Computed values

Task: estimate the harmonic transition-state theory on rev-vdW-DF2 result for the F-transfer step from adsorbed SiH2F2 to the W(110) surface, SiH2F2* → SiH2F* + F* (remark: this method missed its lab check on barriers; it probably has a faster way to split).
Answer: log10 of the forward rate coefficient in s⁻¹ at 200 °C 8.4, log10 of the forward rate coefficient in s⁻¹ at 300 °C 9.1, log10 of the forward rate coefficient in s⁻¹ at 400 °C 9.6, common logarithm of the rate constant of the back reaction in s⁻¹ per site, at 300 °C and unit coverages 9.9 and log10 of the reactive sticking coefficient at 300 °C 0.0

Q: What does harmonic transition-state theory on r²SCAN+rVV10//rev-vdW-DF2 give for Al(CH3)3Cl(a) → Al(CH3)2Cl(a) + CH3(a) on the molybdenum (111) surface (remark: the same calculation in rev-vdW-DF2 missed its lab check on barriers)?
A: The log10 of the forward rate coefficient in s⁻¹ at 200 °C is 11.9, the log10 of the forward rate coefficient in s⁻¹ at 300 °C is 12.1, the log10 of the forward rate coefficient in s⁻¹ at 400 °C is 12.2 and the common logarithm of the rate constant of the back reaction in s⁻¹ per site, at 300 °C and unit coverages is -2.8.

Q: What does harmonic transition-state theory on RPBE//rev-vdW-DF2 give for AlHI* -> AlI* + H* on γ-TiAl(110) with Al termination (remark: no saddle, as the path falls straight to the products)?
A: The log10 of the forward rate coefficient in s⁻¹ at 200 °C is 11.1, the log10 of the forward rate coefficient in s⁻¹ at 300 °C is 11.4, the log10 of the forward rate coefficient in s⁻¹ at 400 °C is 11.6 and the common logarithm of the rate constant of the back reaction in s⁻¹ per site, at 300 °C and unit coverages is 7.4.

Q: What does harmonic transition-state theory on r²SCAN+rVV10//rev-vdW-DF2 give for the reaction Ti(C6H6)* → Ti(cyclo[CCHCHCHCHCH])* + H* on N/Ti-terminated TiN(100) (remark: the same calculation in rev-vdW-DF2 missed its lab check on barriers)?
A: The log10 of the forward rate coefficient in s⁻¹ at 200 °C is -2.5, the log10 of the forward rate coefficient in s⁻¹ at 300 °C is 0.1, the log10 of the forward rate coefficient in s⁻¹ at 400 °C is 1.9 and the common logarithm of the rate constant of the back reaction in s⁻¹ per site, at 300 °C and unit coverages is 6.9.